Calculated properties

the (112̄0) rhombohedral ordered CdSe₀.₇₅Te₀.₂₅ surface in R3m, no. 160 (t_film = 4.4 Å) was studied in HSE06, where its calculated smallest direct gap equals 2.736 eV.